Formula	Space group	Case	Method	Remark	Result
monoclinic ZrO₂	P2₁/c, monoclinic	iridium on the zirconium site (Ir_{Zr}), under the most favourable growth conditions for the dopant, Δμ_Ir = -0.66 eV and Δμ_Zr = -9.04 eV relative to the elemental phases	r2SCAN with HSE06 band edges	not checked against measurements	formation energy (charge -3, Fermi level at VBM) 12.74 eV; defect formation energy at mid-gap 1.87 eV
B₄C	Cm, monoclinic	interstitial nickel atom (Niᵢ), at the chemical-potential limit giving the lowest formation energy, Δμ(Ni) = -0.37 eV (elemental reference)	r2SCAN with HSE06 band edges	a lower state may be missing; the defect may not keep this charge in a larger cell; an unsure finite-size correction; not checked against measurements	formation energy (charge +3, Fermi level at VBM) 2.42 eV; formation energy (charge -4, Fermi level at VBM) 19.08 eV
3C-SiC	-	phosphorus on the silicon site (P_{Si}), under the most favourable growth conditions for the dopant, Δμ_P = 0 eV and Δμ_Si = -0.59 eV relative to the elemental phases	r2SCAN with HSE06 band edges	not checked against measurements	formation energy (charge +1, Fermi level at VBM) -1.39 eV; defect formation energy at mid-gap -0.28 eV
trigonal Te	P3121	interstitial C, in the growth that favours it most, with chemical potentials relative to the elements of 0 eV for C	r2SCAN+rVV10 with HSE06 band edges	an unsure finite-size correction; a lower state may be missing; the defect may not keep this charge in a larger cell; not checked against measurements	formation energy (charge +4, Fermi level at VBM) 4.95 eV; formation energy (charge +3, Fermi level at VBM) 4.57 eV
HfZrO₄	Cmmm, orthorhombic	interstitial boron atom (Bᵢ), using elemental reference phases for the atomic chemical potentials	HSE06	a lower state may be missing; an unsure finite-size correction; not checked against measurements	formation energy (charge -5, Fermi level at VBM) 28.01 eV
cubic InAs	F4̄3m, cubic	tungsten on the indium site (W_{In}), under the most favourable growth conditions for the dopant, Δμ_W = 0 eV and Δμ_In = -0.54 eV relative to the elemental phases	r2SCAN+rVV10 with HSE06 band edges	not checked against measurements	formation energy (charge +3, Fermi level at VBM) 2.40 eV; formation energy (charge +2, Fermi level at VBM) 2.09 eV; formation energy (charge +1, Fermi level at VBM) 1.97 eV; defect formation energy at mid-gap 2.18 eV
diamond cubic Si	Fd3̄m, cubic	arsenic on a lattice site (As_{Si}), under the most favourable growth conditions for the dopant, Δμ_As = -0.24 eV and Δμ_Si = 0 eV relative to the elemental phases	r2SCAN with HSE06 band edges + a hydrogenic model with r2SCAN's band mass	not checked against measurements	formation energy (charge 0, Fermi level at VBM) 0.88 eV
YAl₃N₄	Cm, monoclinic	arsenic on the yttrium site (As_{Y}), ordered phase of the alloy, optimal growth conditions for incorporation, chemical potentials of -0.75 eV (As) and -2.89 eV (Y) relative to their elemental references	r2SCAN with HSE06 band edges	the host itself is unstable; the chemical potentials are unsure; not checked against measurements	formation energy (charge +2, Fermi level at VBM) -3.33 eV; formation energy (charge 0, Fermi level at VBM) 2.18 eV
rutile GeO₂	P4₂/mnm, tetragonal	interstitial chlorine atom (Clᵢ), at the chemical-potential limit giving the lowest formation energy, Δμ(Cl) = -1.2 eV (elemental reference)	r2SCAN with HSE06 band edges	a lower state may be missing; not checked against measurements	formation energy (charge +2, Fermi level at VBM) 6.13 eV; formation energy (charge +1, Fermi level at VBM) 7.36 eV; formation energy (charge -1, Fermi level at VBM) 13.77 eV; defect formation energy at mid-gap 9.24 eV
In₄AsP₃	P4̄3m, cubic	interstitial ruthenium atom (Ruᵢ), ordered alloy, under the most favorable growth conditions for the defect, Δμ_Ru = -0.78 eV relative to the elemental phase	r2SCAN+rVV10 with HSE06 band edges	a lower state may be missing; not checked against measurements	formation energy (charge +2, Fermi level at VBM) 2.80 eV; formation energy (charge +1, Fermi level at VBM) 3.10 eV; formation energy (charge 0, Fermi level at VBM) 3.78 eV; formation energy (charge -1, Fermi level at VBM) 5.23 eV; formation energy (charge -2, Fermi level at VBM) 6.83 eV; defect formation energy at mid-gap 3.67 eV
beta-Si3N4	P63/m	Al on Si's site, in the growth that favours it most, with chemical potentials relative to the elements of -2.23 eV for Al and -1.6 eV for Si	r2SCAN with HSE06 band edges	not checked against measurements	formation energy (charge 0, Fermi level at VBM) 2.04 eV; formation energy (charge -1, Fermi level at VBM) 2.91 eV; defect formation energy at mid-gap 0.02 eV
B-Ta₂O₅	-	interstitial silver atom (Agᵢ), at the chemical-potential limit giving the lowest formation energy, Δμ(Ag) = 0 eV (elemental reference)	r2SCAN with HSE06 band edges	a lower state may be missing; not checked against measurements	formation energy (charge +3, Fermi level at VBM) -3.31 eV; formation energy (charge +2, Fermi level at VBM) -2.16 eV; formation energy (charge +1, Fermi level at VBM) -0.77 eV; defect formation energy at mid-gap 1.60 eV